Simulation summary

compound & space group & system & functional & remark & ω$_{max}$(Γ) [cm-1] \\
\hline
HfZrSe$_4$ & P-3m1 & (0001)-plane biaxial strain: +2% & DFT-LDA & without LO-TO splitting & 249 \\